formula, symmetry, system, functional, E_ads^RPA(CO) [eV]
barium ruthenium iridium arsenide (BaRuIrAs2), I-4m2, "(001) slab, sites: 1", "RPA, on RPBE's structures", -0.27
B2 IrAl (110) surface, Pm-3m, sites: 2, "RPA, on RPBE's structures", -1.70
barium palladium silicide (Ba2PdSi3), Pmm2, "(111) slab, sites: 2", "RPA, on RPBE's structures", -0.80
intermetallic PaPdGa4Sn (001) surface, P4/mmm, sites: 2, "RPA, on RPBE's structures", -0.52
intermetallic RhAuSn2 (10-10) surface, P-3m1, sites: 2, "RPA, on RPBE's structures", -0.61
intermetallic Mg5NbRh4 (010) surface, Cmmm, sites: 2, "RPA, on RPBE's structures", -0.16
tantalum gold carbide (Ta4Au2C3), P-3m1, "(0001) slab, sites: 2", "RPA, on RPBE's structures", -0.39
Nb3W2Si3C, C2/m, (010) surface, "RPA, on RPBE's structures", -1.42